Simulation summary

Formula & Symmetry & System & Functional & Result \\
\hline
tetragonal MgIn2Te3 & I4/mmm & wavelength: 700, thickness: 10 & r2SCAN+rVV10 & lowest of the three principal plasma energies 2.68 eV; transparency bandwidth above the lowest plasmon energy 0.08 eV; R(700 nm) 26 %; negative of the ratio of the real to the imaginary part of the permittivity at 700 nm 0.00; lightness L* 71; redness (a*) -4 \\
ThRuTe & F-43m & - & HSE06 & theoretical minimum direct band gap 1.10 eV \\